DFT results

HSE06+D3(BJ) run on Ti2AsPSe8 in C2/m, monoclinic, (001) in-plane biaxial strain of -2.4% finished: density of states within about 0.4 eV of the Fermi energy = 0.244 states/eV per atom
DFT (LDA) run on Cu3AgPb2Te6 in P1, +3% uniaxial strain along [001] finished: density of states within about 0.4 eV of the Fermi energy = 0.548 states/eV per atom
DFT (r2SCAN) run on ordered HfZr0.25Ti0.75O in Cm, monoclinic, (010) in-plane biaxial strain of +0.8% finished: density of states within about 0.4 eV of the Fermi energy = 0.314 states/eV per atom, ΔE vs. the undeformed cell = 2.067 meV atom⁻¹, average of the two in-plane principal stresses (tension taken as positive) = 3.023 GPa
DFT-PBEsol run on Y3Co7Cu2 in R-3m, on the lattice of Y3Co7Pt2 finished: density of states within about 0.4 eV of the Fermi energy = 1.133 states/eV per atom, spin polarization near the Fermi level = -52.57 %, largest local magnetic moment (spin contribution) = 1.292 μB
r2SCAN+rVV10 run on Al3Cu8CoTi4 in P4/mmm, tetragonal, at 16 GPa finished: density of states within about 0.4 eV of the Fermi energy = 0.528 states/eV per atom, spin polarization near the Fermi level = 1.86 %, largest local magnetic moment (spin contribution) = 1.689 μB
DFT-PBEsol run on AlCo2Si in Fm-3m, cubic, ferromagnetic configuration finished: density of states within about 0.4 eV of the Fermi energy = 0.501 states/eV per atom, spin polarization near the Fermi level = 11.69 %, largest local magnetic moment (spin contribution) = 0.590 μB
DFT (r2SCAN) run on Co8Ir4AlTaTi2 in Fmm2, orthorhombic finished: density of states within about 0.4 eV of the Fermi energy = 0.732 states/eV per atom, spin polarization near the Fermi level = -60.90 %, largest local magnetic moment (spin contribution) = 1.764 μB
SOGGA run on ordered Sn2ZnS1.5Se1.5 in C2/m, monoclinic, at 3 GPa finished: density of states within about 0.4 eV of the Fermi energy = 0.172 states/eV per atom
r2SCAN+D3(BJ) run on ordered MoReS2.5Te0.5Se in Pm, monoclinic, +0.5% uniaxial deformation along [100] finished: density of states within about 0.4 eV of the Fermi energy = 0.416 states/eV per atom, ΔE vs. the undeformed cell = 0.221 meV atom⁻¹, uniaxial stress (tension positive) = 0.642 GPa
DFT (r2SCAN) run on W3CrTa4N4 in I4mm, tetragonal, (001) in-plane biaxial strain of +3% finished: density of states within about 0.4 eV of the Fermi energy = 0.324 states/eV per atom, average of the two in-plane principal stresses (tension taken as positive) = 18.17 GPa
hybrid DFT (HSE06) run on Pd9FeTi2 in P4/mmm, tetragonal finished: density of states within about 0.4 eV of the Fermi energy = 0.220 states/eV per atom, spin polarization near the Fermi level = 1.09 %, largest local magnetic moment (spin contribution) = 3.943 μB
DFT-PBEsol run on Al5Ru6Ti in Cmmm, orthorhombic finished: density of states within about 0.4 eV of the Fermi energy = 0.736 states/eV per atom
DFT-PBEsol run on ordered Ga2.5Al0.5NSb2 in P3m1, trigonal finished: density of states within about 0.4 eV of the Fermi energy = 0.164 states/eV per atom
DFT (r2SCAN) run on ordered In0.625Ga0.375P in C2/m, monoclinic (remark: doubtful) finished: density of states within about 0.4 eV of the Fermi energy = 0.420 states/eV per atom
DFT (r2SCAN) run on Ru6TiScB in I-4m2, tetragonal finished: density of states within about 0.4 eV of the Fermi energy = 1.143 states/eV per atom
rMS-RPBEl run on PbZnY in P6_3/mmc, hexagonal finished: density of states within about 0.4 eV of the Fermi energy = 0.190 states/eV per atom